Within r2SCAN+rVV10, (cyclopentadienyl)tris(dimethylamido)hafnium adsorbed on bare copper(100) (slab cell with a surface area of 1.01 nm²) (remark: crowded by its periodic images; the adsorbed molecule has a nearly broken bond) is found to have a change in the cell's dipole moment on adsorption (positive if its positive end points outward) of 0.81 e Å, a change in work function on adsorption of -1.51 eV, a zero-point correction to the adsorption energy of -0.08 eV and a harmonic entropy of adsorption (250 °C, 1 bar) of -218 J/(mol K).

Within transition-state theory on r2SCAN+rVV10, the reaction MoOCl4 → MoCl4* + O* (in which further bonds part too) on TiN(111) fully covered by F atoms sitting where the next N layer would be (supercell area 0.93 nm², p_gas = 10 Pa) (remark: this method missed its lab check on sticking probabilities; a structure isn't fully relaxed; includes a rearrangement of the surface; its electronic state is in doubt; other bonds change too; the path was followed in a higher electronic state; the saddle may be that of another motion) is found to have a Arrhenius activation energy of the reaction from the adsorbed state (250 °C) of 0.27 eV, a log10 of the prefactor of the reaction from the adsorbed state in s⁻¹ (250 °C) of 12.6 and a log10 of the rate constant of the reaction from the adsorbed state in s⁻¹ (250 °C) of 10.0.

The reaction F* + Hf(NEtMe)4 → NEtMe* + HfF(NEtMe)3 (Hf(NEtMe)4 = tetrakis(ethylmethylamido)hafnium) on non-crystalline HfO₂ with an areal fluorine density of 6.7 atoms nm⁻² (supercell area 1.19 nm², p_gas = 10 Pa) was studied in transition-state theory on ωB97M-V//r2SCAN+rVV10 (remark: r2SCAN+rVV10 missed its lab check on sticking probabilities; a higher saddle may lie on the way; crowded by its periodic images; one patch of a glass that a learned potential made; the slab has a lower form), where its Arrhenius activation energy of the reaction from the adsorbed state (250 °C) equals 0.59 eV, its log10 of the rate constant of the reaction from the adsorbed state in s⁻¹ (250 °C) equals 5.6, its log10 of the reverse rate constant in s⁻¹ (250 °C) equals 9.1 and its log10 of the forward rate per site in s⁻¹, ignoring the reverse reaction (250 °C) equals 4.0.

Within transition-state theory on r2SCAN+rVV10, the reaction Si-H* + Ru(PhEt)(Et-chd) → Si-Ru(Et-chd)(PhEt·H)* (Ru(PhEt)(Et-chd) = (1-ethyl-1,4-cyclohexadiene)(ethylbenzene)ruthenium) on α-cristobalite SiO2(101) with 4.9 Si-H per nm² (1.63 nm² cell, gas at 10 Pa) (remark: this method missed its lab check on sticking probabilities; a lower path may exist; with estimated vibrations) is found to have a log10 of the prefactor of the reaction from the adsorbed state in s⁻¹ (250 °C) of 13.4 and a log10 of the rate constant of the reaction from the adsorbed state in s⁻¹ (250 °C) of 0.1.